## Rb2NbBr4I2 [I4/mmm], v_{I} (q = 0), 36-atom simulation cell, with respect to the elemental phases
BEEF-vdW results
remark: doubtful: it includes the strain energy of another functional's geometry
defect formation enthalpy ΔH_f: 1.98 eV